Computed values

crystal  symmetry  system  functional  remark  result  lab value
orthorhombic ordered Hf<sub>0.25</sub>Zr<sub>0.75</sub>O<sub>2</sub>  Cmmm, no. 65  -  PET-MAD-S 1.6+D3(BJ) (machine-learned potential)  -  volume 13 Å³ per atom  -
orthorhombic HfPtGe<sub>2</sub>  Pmn2<sub>1</sub>, no. 31  +2% (001) biaxial strain  GGA-PBEsol  -  density of states within about 0.2 eV of the Fermi level 0.390 states/eV per atom  -
cubic Hf<sub>5</sub>SiN<sub>8</sub>  F-43m, no. 216  -  GGA-PBE  doubtful  static permittivity 80  -
trigonal GeZn<sub>5</sub>O<sub>6</sub>  P3m1, no. 156  -  HSE06@PBE  -  computed smallest direct gap 2.439 eV  -
tetragonal SrY<sub>2</sub>Si<sub>2</sub>  P4mm, no. 99  +2% [001] uniaxial strain, lateral dimensions fixed  B3LYP  -  computed band gap 1.1 eV  -
fcc Cu  -  -  revPBE  -  elastic constant C44 74.69 GPa; Poisson's ratio (Hill average) 0.336; longitudinal speed of sound in a polycrystal 4.761 km/s; transverse speed of sound in a polycrystal 2.366 km/s; elastic Debye temperature 342.5 K  C44 = 75.3 GPa (fcc), Poisson's ratio = 0.326, longitudinal speed of sound = 4660 m/s (sheet, grade M-1, acoustic wave velocities), transverse speed of sound = 2325 m/s (293 K), Debye temperature = 342 K (from elastic constants)
rhombohedral Zr<sub>6</sub>CN<sub>3</sub>  R3, no. 146  -3% (0001) biaxial strain  GGA-PBE  -  density of states within about 0.2 eV of the Fermi level 0.620 states/eV per atom; energy relative to the unstrained cell 33.81 meV/atom; mean in-plane stress, positive in tension -12.53 GPa  -
trigonal ordered Ga<sub>0.5</sub>Al<sub>0.5</sub>N  P3m1, no. 156  -  PBEsol+D3(BJ)  doubtful: it includes the strain energy of another functional's geometry  energy relative to the Cm order with 50% unlike pairs 4.116 meV/atom  -
cubic Cs<sub>3</sub>AlF<sub>6</sub>  -  under uniaxial strain of -1% in the [111] direction  GGA-PBEsol  -  mean electron mass 0.43 electron masses  -
trigonal CrMnSTe  P3m1, no. 156  -  GGA-PBE  -  net moment 0.2 μB per atom  -
2H-SiC  -  -  GGA-PBE  -  bulk modulus 215 GPa  SiC (cubic, F-43m): bulk modulus = 225 GPa
orthorhombic LaScAl<sub>2</sub>O<sub>6</sub>  Imm2, no. 44  -  MACE-MPA-0 (machine-learned potential)  without LO-TO splitting  top optical phonon 726 cm⁻¹  -